{"compound": "ordered Ta₀.₈Nb₀.₂Mo", "space_group": "P4/mmm, #123", "method": "TPSS", "remark": "doubtful: it includes the strain energy of another functional's geometry", "formation energy from the elements [eV per atom]": -0.17}